formula	space group	theory	ΔE_f [eV atom⁻¹]
ZnCdPbMgTe₄	P2/m, no. 10	DFT (r2SCAN)	-0.48